Simulation summary

WBr4/W(110) by rev-vdW-DF2 (remark: some starts fell apart, so it may be short-lived) → adsorption-induced change in zero-point energy 0.02 eV, Bader charge on the adsorbate (net) -1.26 e, Δφ on adsorption at 1.14 nm² per adsorbate -0.56 eV, maximum harmonic vibrational wavenumber of the adsorbate 211 1/cm